Crystal & Method & Remark & Reaction energy at infinite separation of the adsorbed species [eV] \\
\hline
elementary step cyclo[CH(O)CH$_{2}$CH$_{2}$CHCHCH]* + O* -> cyclo[CCHCH(O)CH$_{2}$CH$_{2}$CH]* + OH* on the Ru(0001) surface & r2SCAN+rVV10//rev-vdW-DF2 & not checked against measurements & 0.84 \\